DFT results

formula; symmetry; functional; remark; enthalpy of formation [eV atom⁻¹]
Al4SeS3Cl4; P1; rMS-RPBEl; doubtful: it includes the strain energy of another functional's geometry; -1.23